Within GLLB-SC, GaAl2As3 (I-4m2) is found to have a mean electron effective mass of 0.14 electron masses.
wurtzite BP (P63mc) (at 4 GPa) was studied in WC, where its mean electron effective mass equals 0.34 electron masses. When BP (zincblende, F-43m) at ambient pressure is measured, the electron mass is 0.67 m_e (300 K).
hexagonal Na₃Sb was studied in rSCAN, where its mean electron effective mass equals 0.11 electron masses.
Within rev-vdW-DF2, GaAl₂N₃ (I4/mmm) (+1% [100] uniaxial strain) is found to have a mean electron effective mass of 0.46 electron masses.
Within PBE+D4, wurtzite AlN (+0.5% (101̄0) biaxial strain) is found to have a mean electron effective mass of 0.30 electron masses.
Within RPBE, frankdicksonite (BaF₂) is found to have a mean electron effective mass of 0.49 electron masses.
Within GGA-PBEsol, ordered Mg₀.₅Cd₀.₅Se (P3m1) is found to have a mean electron effective mass of 0.12 electron masses.
zinc-blende ZnS (F-43m) (at 3 GPa) was studied in PW91, where its mean electron effective mass equals 0.18 electron masses. Experimentally, ZnS (cubic, F-43m) at ambient pressure has an electron mass of 0.34 m_e.